compound, symmetry, method, result
V-Pd-Zn-Cd compound V3Pd6ZnCd2, No. 65, DFT (r2SCAN), spin polarisation in the vicinity of the Fermi level 34.09 %; largest atomic spin magnetic moment 1.559 μB
Lu3AgGa2, P4/mmm, hybrid DFT (HSE06), E_f -0.5 eV/atom